formula; system; theory; remark; result
anatase (titanium dioxide); Ni atom occupying a Ti lattice site (Ni_Ti), M_tot = 2 μ_B at q = +2, M_tot = 1 μ_B at q = +1; HSE06 hybrid DFT; "the same atoms are lower as another defect; from an extrapolated curve; such values missed their lab check"; "structural relaxation energy of the q = +2 state from the atomic positions of the q = +1 state 1.13 eV; Huang–Rhys factor S for relaxation in charge state +2 from the geometry of charge state +1 28"
wurtzite gallium nitride; Fe–F complex (Fe_Ga–F_i), spin magnetic moments of 3 and 4 μB in charge states +1 and 0, respectively, metastable in charge state +1; HISS; "the same atoms are lower as another defect; the pair isn't bound at some charges; from an extrapolated curve; such values missed their lab check"; "structural relaxation energy of the q = +1 state from the atomic positions of the q = 0 state 0.56 eV; Huang–Rhys factor S for relaxation in charge state +1 from the geometry of charge state 0 18"